DFT results

## LaTaNbIr2 (F222)
SCAN results
remark: doubtful: it includes the strain energy of another functional's geometry
mixing energy relative to LaTa2Ir2 and LaNb2Ir2 in the I4/mmm structure: 0.844 meV/atom